Relaxed structures from a DFT study of interstitial F at the perfect 60° dislocation in Si (Fd-3m)

They can include metastable forms and reference structures, such as a clean host or a free molecule. Learned potentials proposed many of the starting structures, and made any amorphous part.

The defect in the dipole's cell (FSi576, charge -1), relaxed in r2SCAN:
577
Lattice="18.2425 -18.9558 -1.0481 21.6862 18.9558 0.6063 0 0 15.3992" pbc="T T T"
Si 23.816 -0.395 -0.183
Si 25.958 0.45 -0.19
Si 17.611 -2.76 -0.061
Si 19.853 -16.196 0.013
Si 22.126 -15.39 0.023
Si 15.463 -3.598 0.006
Si 22.069 -3.561 -0.027
Si 24.266 -2.735 0.006
Si 15.519 -15.435 0.07
Si 15.657 -13.085 0.137
Si 22.287 -13.026 0.072
Si 24.554 -12.263 0.112
Si 17.86 -12.248 0.09
Si 17.892 -9.891 0.107
Si 24.593 -9.872 0.108
Si 20.1 -9.083 0.082
Si 13.492 -6.836 0.145
Si 20.037 -6.722 0.051
Si 26.831 -6.653 0.123
Si 15.632 -5.951 0.086
Si 22.245 -5.924 0.051
Si 29.091 -3.319 0.133
Si 11.284 -3.181 0.141
Si 13.541 -9.154 0.175
Si 26.846 -9.075 0.167
Si 29.082 -5.766 0.189
Si 11.341 -9.884 0.343
Si 10.879 -0.932 0.328
Si 31.547 -2.62 0.353
Si 9.117 -6.142 0.482
Si 38.828 -0.43 0.523
Si 32.272 -0.323 0.457
Si 34.546 0.398 0.524
Si 6.901 -6.781 0.604
Si 9.128 -3.855 0.587
Si 34.987 2.73 0.733
Si 4.971 -2.737 0.756
Si 30.812 3.841 0.898
Si 33.036 6.765 0.882
Si 5.424 -0.402 0.969
Si 7.698 0.317 1.035
Si 1.159 0.423 0.978
Si 30.819 6.127 1.002
Si 29.069 0.904 1.14
Si 8.401 2.624 1.133
Si 28.593 9.867 1.141
Si 28.657 3.153 1.333
Si 10.836 3.291 1.34
Si 10.84 5.745 1.295
Si 26.442 6.814 1.336
Si 13.082 9.058 1.314
Si 26.394 9.134 1.307
Si 24.288 13.073 1.35
Si 17.672 5.91 1.432
Si 24.297 5.937 1.395
Si 13.089 6.633 1.357
Si 19.884 6.707 1.431
Si 19.83 9.069 1.401
Si 15.336 9.852 1.374
Si 22.04 9.878 1.377
Si 15.386 12.243 1.376
Si 22.083 12.237 1.397
Si 17.657 13.012 1.414
Si 24.439 15.425 1.42
Si 15.615 2.725 1.494
Si 22.309 2.751 1.542
Si 17.824 3.545 1.513
Si 24.46 3.585 1.476
Si 17.867 15.373 1.489
Si 20.131 16.19 1.486
Si 13.963 -0.458 1.672
Si 20.531 -0.41 1.726
Si 27.195 -0.287 1.75
Si 16.102 0.388 1.661
Si 22.709 0.409 1.735
Si 18.786 -15.393 1.948
Si 18.735 -3.568 1.882
Si 25.536 -3.496 1.94
Si 14.359 -2.809 1.924
Si 20.916 -2.758 1.875
Si 16.558 -16.243 1.973
Si 18.949 -13.035 2.003
Si 21.182 -12.229 1.997
Si 21.223 -9.864 2.006
Si 16.796 -9.099 2.037
Si 23.458 -9.074 2.022
Si 16.728 -6.746 2.012
Si 23.413 -6.696 1.984
Si 18.911 -5.927 1.968
Si 25.646 -5.88 2.023
Si 12.348 -3.91 2.046
Si 27.782 -2.604 1.995
Si 14.591 -12.269 2.069
Si 14.613 -9.931 2.096
Si 27.972 -9.921 2.11
Si 30.225 -6.626 2.137
Si 12.426 -6.192 2.122
Si 32.509 -5.888 2.243
Si 10.235 -9.165 2.307
Si 32.643 -3.505 2.284
Si 34.987 -2.765 2.349
Si 31.191 0.705 2.27
Si 10.22 -6.864 2.367
Si 35.535 -0.443 2.443
Si 8.11 -2.947 2.548
Si 37.793 0.38 2.459
Si 5.853 -5.958 2.552
Si 5.922 -3.629 2.648
Si 33.983 3.604 2.674
Si 10.834 -0.899 2.773
Si 31.774 2.931 2.761
Si 34.07 5.936 2.776
Si 2.197 -0.393 2.903
Si 4.474 0.419 2.939
Si 8.556 -0.663 2.956
Si 4.967 2.751 2.995
Si 29.723 6.825 2.977
Si 29.695 9.129 3.037
Si 7.304 3.474 3.06
Si 7.425 5.862 3.093
Si 27.557 6.042 3.241
Si 9.708 6.602 3.196
Si 11.956 9.9 3.219
Si 25.305 9.935 3.226
Si 12.143 2.625 3.321
Si 14.28 5.875 3.304
Si 16.514 6.687 3.344
Si 23.189 6.728 3.318
Si 16.475 9.065 3.31
Si 23.131 9.082 3.294
Si 18.712 9.853 3.326
Si 18.762 12.219 3.338
Si 25.332 12.264 3.259
Si 20.999 13.027 3.332
Si 25.566 2.799 3.416
Si 14.388 3.492 3.382
Si 21.171 3.559 3.446
Si 27.659 3.714 3.367
Si 21.005 5.916 3.362
Si 21.188 15.385 3.4
Si 23.421 16.229 3.376
Si 12.678 0.304 3.5
Si 18.988 2.749 3.46
Si 17.21 -0.422 3.628
Si 19.374 0.403 3.621
Si 23.928 -0.387 3.679
Si 26.098 0.489 3.681
Si 22.099 -3.551 3.812
Si 17.612 -2.766 3.793
Si 24.317 -2.735 3.833
Si 19.851 -16.193 3.861
Si 15.499 -15.437 3.903
Si 22.121 -15.381 3.871
Si 22.287 -13.019 3.92
Si 17.857 -12.251 3.936
Si 20.102 -9.081 3.929
Si 20.042 -6.717 3.896
Si 15.629 -5.958 3.941
Si 22.255 -5.918 3.895
Si 15.468 -3.604 3.85
Si 11.207 -3 3.856
Si 15.649 -13.083 3.973
Si 24.553 -12.257 3.958
Si 17.892 -9.891 3.954
Si 24.595 -9.867 3.955
Si 26.847 -9.072 4.014
Si 13.502 -6.877 4.049
Si 26.836 -6.648 3.967
Si 29.084 -5.761 4.029
Si 29.085 -3.313 3.979
Si 13.543 -9.188 4.054
Si 11.337 -9.911 4.198
Si 31.51 -2.641 4.19
Si 32.087 -0.311 4.21
Si 9.126 -6.096 4.32
Si 34.432 0.402 4.326
Si 6.911 -6.754 4.446
Si 9.12 -3.796 4.413
Si 38.827 -0.438 4.368
Si 5.001 -2.739 4.622
Si 34.957 2.725 4.563
Si 33.025 6.735 4.738
Si 1.139 0.43 4.818
Si 30.818 3.775 4.771
Si 5.53 -0.415 4.859
Si 30.809 6.076 4.863
Si 7.871 0.295 4.973
Si 8.434 2.63 4.993
Si 28.596 9.891 4.985
Si 10.846 5.748 5.149
Si 26.43 6.851 5.132
Si 26.391 9.164 5.128
Si 10.851 3.299 5.199
Si 24.297 5.944 5.238
Si 13.092 6.634 5.209
Si 13.083 9.057 5.164
Si 15.334 9.855 5.225
Si 22.041 9.876 5.227
Si 15.384 12.245 5.224
Si 22.085 12.236 5.247
Si 24.294 13.067 5.21
Si 15.604 2.725 5.341
Si 28.732 2.973 5.324
Si 24.449 3.59 5.326
Si 17.669 5.905 5.283
Si 19.882 6.703 5.284
Si 19.83 9.067 5.252
Si 17.652 13.009 5.263
Si 17.829 15.37 5.315
Si 24.462 15.422 5.282
Si 20.103 16.186 5.324
Si 22.301 2.756 5.382
Si 17.82 3.539 5.364
Si 13.831 -0.503 5.495
Si 15.997 0.377 5.495
Si 22.707 0.413 5.543
Si 20.542 -0.411 5.553
Si 18.739 -3.572 5.727
Si 20.918 -2.759 5.707
Si 27.254 -0.315 5.681
Si 16.542 -16.239 5.811
Si 18.777 -15.397 5.793
Si 21.178 -12.233 5.847
Si 23.409 -6.702 5.833
Si 18.918 -5.929 5.815
Si 12.276 -3.742 5.81
Si 25.532 -3.507 5.791
Si 14.362 -2.812 5.763
Si 18.944 -13.039 5.852
Si 14.608 -12.283 5.923
Si 21.22 -9.867 5.855
Si 16.8 -9.098 5.886
Si 23.456 -9.079 5.871
Si 16.736 -6.744 5.861
Si 12.377 -6.067 5.939
Si 25.643 -5.889 5.87
Si 27.782 -2.636 5.855
Si 14.63 -9.956 5.955
Si 27.973 -9.917 5.958
Si 30.224 -6.618 5.979
Si 10.238 -9.149 6.146
Si 32.508 -5.876 6.091
Si 32.642 -3.489 6.126
Si 10.211 -6.845 6.206
Si 34.986 -2.759 6.191
Si 35.493 -0.43 6.246
Si 31.391 0.646 6.225
Si 37.772 0.384 6.284
Si 5.869 -5.953 6.408
Si 8.171 -2.947 6.423
Si 29.11 0.871 6.412
Si 5.966 -3.62 6.513
Si 34.026 3.611 6.535
Si 31.836 2.929 6.634
Si 34.086 5.94 6.63
Si 2.177 -0.389 6.724
Si 4.434 0.432 6.744
Si 4.968 2.757 6.834
Si 29.713 6.844 6.815
Si 8.758 -0.722 6.914
Si 7.305 3.489 6.899
Si 7.425 5.873 6.936
Si 29.698 9.145 6.877
Si 9.708 6.609 7.044
Si 27.586 3.88 7.136
Si 27.508 6.165 7.06
Si 23.137 9.084 7.145
Si 11.957 9.905 7.068
Si 25.321 9.911 7.086
Si 25.349 12.25 7.115
Si 12.145 2.593 7.179
Si 14.385 3.482 7.236
Si 14.277 5.867 7.157
Si 21.013 5.914 7.213
Si 16.51 6.682 7.194
Si 23.198 6.731 7.168
Si 16.473 9.06 7.156
Si 18.709 9.85 7.175
Si 18.759 12.216 7.183
Si 20.995 13.024 7.179
Si 21.18 15.381 7.229
Si 23.406 16.233 7.209
Si 18.991 2.748 7.309
Si 25.562 2.8 7.252
Si 21.177 3.555 7.298
Si 17.209 -0.418 7.442
Si 12.741 0.277 7.425
Si 19.386 0.401 7.449
Si 23.811 -0.395 7.511
Si 25.952 0.451 7.497
Si 17.61 -2.761 7.634
Si 19.853 -16.196 7.705
Si 22.126 -15.39 7.719
Si 20.035 -6.723 7.746
Si 22.244 -5.925 7.741
Si 15.462 -3.599 7.704
Si 22.067 -3.563 7.65
Si 24.264 -2.738 7.653
Si 15.517 -15.436 7.765
Si 15.656 -13.086 7.834
Si 22.287 -13.026 7.769
Si 24.554 -12.264 7.809
Si 17.858 -12.25 7.787
Si 17.891 -9.892 7.804
Si 24.593 -9.872 7.805
Si 20.099 -9.084 7.779
Si 13.491 -6.838 7.844
Si 26.832 -6.654 7.815
Si 15.631 -5.952 7.785
Si 29.089 -3.317 7.84
Si 11.284 -3.181 7.843
Si 13.54 -9.157 7.874
Si 26.846 -9.076 7.863
Si 29.082 -5.765 7.877
Si 11.339 -9.887 8.041
Si 10.88 -0.932 8.029
Si 31.546 -2.619 8.054
Si 32.268 -0.322 8.145
Si 9.117 -6.142 8.182
Si 38.829 -0.43 8.202
Si 34.544 0.396 8.214
Si 6.901 -6.782 8.304
Si 9.128 -3.855 8.289
Si 34.984 2.729 8.428
Si 4.971 -2.737 8.454
Si 30.808 3.832 8.593
Si 33.033 6.761 8.578
Si 5.424 -0.402 8.666
Si 7.698 0.317 8.734
Si 1.16 0.423 8.668
Si 30.816 6.12 8.701
Si 8.401 2.624 8.831
Si 28.593 9.867 8.841
Si 29.06 0.889 8.863
Si 28.653 3.142 9.04
Si 10.836 3.291 9.04
Si 10.84 5.744 8.993
Si 26.44 6.815 9.036
Si 13.082 9.057 9.01
Si 26.394 9.134 9.007
Si 24.287 13.073 9.047
Si 17.673 5.909 9.131
Si 24.296 5.938 9.094
Si 13.089 6.633 9.058
Si 19.884 6.706 9.13
Si 19.83 9.068 9.099
Si 15.337 9.852 9.071
Si 22.04 9.877 9.075
Si 15.387 12.243 9.066
Si 22.083 12.236 9.093
Si 17.658 13.011 9.111
Si 17.865 15.374 9.14
Si 24.439 15.425 9.115
Si 15.616 2.724 9.193
Si 22.307 2.751 9.24
Si 17.825 3.545 9.212
Si 24.458 3.585 9.173
Si 20.131 16.19 9.166
Si 13.965 -0.459 9.372
Si 20.526 -0.411 9.422
Si 16.103 0.387 9.36
Si 22.703 0.408 9.429
Si 27.161 -0.277 9.451
Si 18.793 -15.392 9.643
Si 18.736 -3.568 9.576
Si 25.445 -3.52 9.607
Si 14.362 -2.81 9.624
Si 20.917 -2.759 9.561
Si 27.651 -2.62 9.619
Si 16.567 -16.237 9.665
Si 18.949 -13.035 9.7
Si 21.181 -12.232 9.695
Si 21.217 -9.868 9.704
Si 16.796 -9.1 9.735
Si 23.451 -9.083 9.719
Si 16.728 -6.746 9.71
Si 23.395 -6.708 9.679
Si 18.911 -5.928 9.665
Si 25.624 -5.897 9.707
Si 12.35 -3.91 9.746
Si 14.591 -12.269 9.767
Si 14.613 -9.931 9.795
Si 27.97 -9.922 9.807
Si 30.224 -6.623 9.82
Si 12.426 -6.193 9.822
Si 32.523 -5.902 9.948
Si 32.745 -3.526 9.914
Si 10.235 -9.167 10.006
Si 35.067 -2.759 10.034
Si 31.206 0.703 9.966
Si 10.22 -6.865 10.066
Si 35.566 -0.428 10.125
Si 37.819 0.385 10.147
Si 8.109 -2.947 10.248
Si 5.852 -5.957 10.252
Si 5.919 -3.628 10.348
Si 33.985 3.606 10.37
Si 10.834 -0.899 10.474
Si 31.773 2.935 10.461
Si 34.069 5.938 10.474
Si 2.194 -0.392 10.597
Si 4.472 0.418 10.636
Si 8.556 -0.663 10.656
Si 4.966 2.751 10.693
Si 29.721 6.823 10.676
Si 29.695 9.128 10.736
Si 7.303 3.473 10.758
Si 7.424 5.862 10.791
Si 27.555 6.043 10.942
Si 9.708 6.6 10.895
Si 11.958 9.898 10.918
Si 25.303 9.937 10.926
Si 12.143 2.624 11.02
Si 14.281 5.874 11.004
Si 16.515 6.685 11.043
Si 23.189 6.729 11.018
Si 16.477 9.063 11.006
Si 23.131 9.083 10.994
Si 18.714 9.852 11.024
Si 18.767 12.218 11.032
Si 25.331 12.266 10.959
Si 21.002 13.027 11.03
Si 25.56 2.803 11.117
Si 14.389 3.492 11.082
Si 21.171 3.559 11.145
Si 27.656 3.715 11.069
Si 21.004 5.916 11.062
Si 21.186 15.386 11.086
Si 23.42 16.229 11.07
Si 12.678 0.304 11.199
Si 18.988 2.748 11.159
Si 17.211 -0.423 11.328
Si 19.375 0.401 11.321
Si 23.907 -0.387 11.379
Si 26.073 0.492 11.383
Si 15.473 -3.604 11.55
Si 22.076 -3.555 11.51
Si 17.618 -2.766 11.493
Si 24.284 -2.737 11.529
Si 19.851 -16.193 11.56
Si 15.529 -15.416 11.602
Si 22.121 -15.385 11.57
Si 22.282 -13.024 11.619
Si 17.865 -12.244 11.635
Si 20.102 -9.081 11.628
Si 20.038 -6.718 11.595
Si 15.631 -5.959 11.641
Si 22.249 -5.921 11.594
Si 28.606 -3.468 11.65
Si 11.207 -3.001 11.555
Si 15.659 -13.068 11.673
Si 24.548 -12.266 11.657
Si 17.893 -9.887 11.654
Si 24.581 -9.879 11.654
Si 26.832 -9.095 11.713
Si 13.504 -6.877 11.748
Si 26.785 -6.679 11.664
Si 29.044 -5.834 11.722
Si 13.544 -9.189 11.754
F 30.214 -2.642 11.771
Si 11.337 -9.911 11.897
Si 32.054 -2.517 11.902
Si 32.239 -0.178 11.917
Si 9.126 -6.096 12.019
Si 34.545 0.463 12.032
Si 6.91 -6.754 12.145
Si 9.12 -3.796 12.112
Si 38.833 -0.435 12.067
Si 4.996 -2.738 12.322
Si 34.993 2.775 12.266
Si 33.025 6.734 12.438
Si 1.144 0.429 12.517
Si 30.815 3.776 12.472
Si 5.526 -0.414 12.559
Si 30.809 6.077 12.563
Si 7.868 0.295 12.673
Si 8.432 2.63 12.692
Si 28.596 9.892 12.684
Si 10.845 5.748 12.848
Si 26.428 6.854 12.831
Si 26.39 9.167 12.827
Si 10.851 3.298 12.898
Si 24.296 5.945 12.939
Si 13.092 6.634 12.909
Si 13.084 9.058 12.863
Si 15.339 9.848 12.925
Si 22.041 9.877 12.927
Si 15.398 12.236 12.925
Si 22.085 12.238 12.947
Si 24.293 13.069 12.91
Si 15.605 2.724 13.041
Si 28.729 2.969 13.022
Si 24.447 3.591 13.03
Si 17.67 5.905 12.983
Si 19.883 6.704 12.984
Si 19.83 9.067 12.952
Si 17.665 13.004 12.963
Si 17.863 15.363 13.016
Si 24.455 15.425 12.981
Si 20.125 16.186 13.024
Si 22.299 2.756 13.083
Si 17.821 3.538 13.064
Si 13.832 -0.503 13.195
Si 15.999 0.376 13.196
Si 20.539 -0.411 13.257
Si 22.702 0.413 13.25
Si 18.742 -3.571 13.432
Si 20.921 -2.759 13.419
Si 27.236 -0.307 13.374
Si 16.551 -16.232 13.517
Si 18.784 -15.395 13.497
Si 21.178 -12.235 13.548
Si 23.394 -6.71 13.536
Si 18.919 -5.928 13.518
Si 12.278 -3.742 13.509
Si 25.444 -3.525 13.512
Si 14.364 -2.812 13.462
Si 18.944 -13.038 13.553
Si 14.611 -12.28 13.625
Si 21.215 -9.87 13.556
Si 16.802 -9.097 13.587
Si 23.45 -9.086 13.573
Si 16.737 -6.743 13.562
Si 12.378 -6.067 13.638
Si 25.625 -5.902 13.581
Si 27.658 -2.644 13.619
Si 14.631 -9.954 13.656
Si 27.97 -9.917 13.66
Si 30.221 -6.614 13.692
Si 10.238 -9.149 13.846
Si 32.52 -5.887 13.785
Si 10.211 -6.845 13.905
Si 32.751 -3.507 13.903
Si 35.067 -2.754 13.912
Si 31.41 0.655 13.94
Si 35.526 -0.416 13.966
Si 37.797 0.389 13.995
Si 5.869 -5.953 14.108
Si 8.169 -2.947 14.122
Si 29.118 0.859 14.087
Si 5.963 -3.62 14.213
Si 34.032 3.619 14.241
Si 31.838 2.941 14.338
Si 34.088 5.946 14.333
Si 2.174 -0.388 14.43
Si 4.432 0.431 14.447
Si 4.965 2.756 14.536
Si 29.714 6.845 14.516
Si 8.757 -0.722 14.614
Si 7.303 3.488 14.6
Si 7.423 5.872 14.638
Si 29.698 9.147 14.576
Si 9.708 6.608 14.744
Si 27.584 3.882 14.831
Si 27.508 6.167 14.757
Si 23.136 9.085 14.845
Si 11.957 9.904 14.767
Si 25.321 9.913 14.786
Si 25.349 12.252 14.815
Si 12.145 2.593 14.879
Si 14.385 3.481 14.936
Si 14.277 5.867 14.856
Si 21.013 5.915 14.913
Si 16.511 6.681 14.894
Si 23.198 6.732 14.869
Si 16.475 9.059 14.859
Si 18.71 9.85 14.876
Si 18.764 12.215 14.888
Si 20.997 13.025 14.881
Si 21.178 15.382 14.942
Si 23.405 16.234 14.915
Si 18.992 2.748 15.01
Si 25.563 2.799 14.955
Si 21.177 3.555 15
Si 17.21 -0.418 15.144
Si 12.741 0.277 15.124
Si 19.387 0.401 15.153
